{"compound": "TiZn", "space_group": "P4/nmm, no. 129", "system": "constrained to the TiAg lattice", "method": "HISS", "remark": "without LO-TO splitting", "ω_max(Γ) [cm^-1]": 222}
{"compound": "Hf2Nb2Zn", "space_group": "I4/mmm, no. 139", "method": "PET-OMat-S (machine-learned potential)", "formation enthalpy [eV atom⁻¹]": -0.1}
{"compound": "Bi2SeSTe", "space_group": "Cm, no. 8", "method": "r²SCAN+D3(BJ)", "ω_max(Γ) of the simulation cell [cm^-1]": 225.0, "formation energy referenced to the R-3m phases of Bi2Se2Te and Bi2S2Te [meV atom⁻¹]": 0.266}
{"compound": "Cd3Te2Cl2", "space_group": "I213", "method": "HSE06", "calculated energy gap [eV]": 2.4}
{"compound": "Pd5Au", "space_group": "P4/mmm, no. 123", "method": "EAM (force field)", "average volume per atom [Å3/atom]": 15}
{"compound": "magnesium metastannate", "space_group": "P2_1/m, no. 11", "system": "-3% biaxial strain parallel to (001)", "measured": "MgSnO3 (phase not stated): optical gap 3.38 eV (film, direct allowed, spray-deposited from 1:1 Mg:Sn solution, annealed at 500 C, Tauc plot)", "method": "SOGGA11-X", "calculated energy gap [eV]": 5.1}
{"compound": "Cd4LaY", "space_group": "F-43m, no. 216", "method": "r²SCAN", "average volume per atom [Å3/atom]": 25}
{"compound": "NiWSe4", "space_group": "P2/c, no. 13", "method": "PBEsol", "average volume per atom [Å3/atom]": 18}